{"compound": "Al4 Am3 La1 O12", "space_group": "C2, monoclinic", "method": "r2SCAN", "mean atoms-in-molecules (AIM) charge on La [e]": 2.14, "mean atoms-in-molecules (AIM) charge on Al [e]": 2.60, "mean atoms-in-molecules (AIM) charge on Am [e]": 2.09, "mean atoms-in-molecules (AIM) charge on O [e]": -1.56}
{"compound": "Co4 Sc5 Si10", "space_group": "P4/mbm, tetragonal", "method": "r2SCAN", "shear modulus μ [GPa]": 79.3, "modulus of elasticity [GPa]": 200, "Poisson ratio (ν)": 0.26, "density ρ [g/cm³]": 4.41, "bulk modulus (K) [GPa]": 139, "elastic anisotropy (universal index)": 0.18}
{"compound": "Ag1 Pt4", "space_group": "Immm, orthorhombic", "method": "r2SCAN", "interband contribution to ε2 at 3 eV": 11, "interband contribution to ε2 at 5 eV": 4.8}
{"compound": "Sr4O3F2", "space_group": "C2/m", "method": "r2SCAN", "elastic stiffness C44 [GPa]": 23.8, "elastic stiffness C55 [GPa]": 23.2, "elastic stiffness C66 [GPa]": 41.1, "elastic stiffness C15 [GPa]": -7.8, "elastic stiffness C25 [GPa]": -5.4, "elastic stiffness C35 [GPa]": -5.0}
{"compound": "Cl10 Eu1 Sr4", "space_group": "I4/mmm, tetragonal", "method": "r2SCAN+rVV10", "Eu–Cl nearest-neighbor distance [Å]": 3.00, "Sr–Cl nearest-neighbor distance [Å]": 3.01}
{"compound": "Ba1 La1 Se2", "space_group": "P6₃/mmc, hexagonal", "method": "r2SCAN+rVV10", "ρλ figure of merit along the worst transport axis [×10⁻¹⁶ Ω m²]": 26.2}
{"compound": "Ac1 Fe1 Ir1 O6", "space_group": "P312, trigonal", "method": "r2SCAN+U", "ΔEf [eV per atom]": -1.95}
{"compound": "Ba3 Sb4 Sn2", "space_group": "C2/m, monoclinic", "method": "r2SCAN+rVV10", "ρλ figure of merit along the worst transport axis [×10⁻¹⁶ Ω m²]": 210}
{"compound": "titanium(III) borate", "space_group": "C2/c, monoclinic", "method": "r2SCAN+U", "magnetic moment at the Ti site [μ_B]": 0.75}
{"compound": "Ni1 Sc6 Zn5", "space_group": "Cmmm, orthorhombic", "method": "r2SCAN", "real permittivity ε′ at 633 nm": 2.0, "ε″(633 nm)": 14}
{"compound": "Cl8 K1 Np1 Sn2", "space_group": "P1̄, triclinic", "method": "r2SCAN+U", "ΔEf [eV per atom]": -1.72}
{"compound": "WNi14Ga", "space_group": "P4/mmm", "method": "r2SCAN", "electric field gradient (EFG) Vzz at tungsten nuclei [×10²¹ V/m²]": -5.25, "asymmetry parameter of the electric field gradient at W": 0.00, "electric field gradient (EFG) Vzz at gallium nuclei [×10²¹ V/m²]": -0.60, "asymmetry parameter of the electric field gradient at Ga": 0.00, "Ga NQCC (absolute value) [MHz]": 2.48, "frequency of the uppermost Ga NQR line [MHz]": 1.24}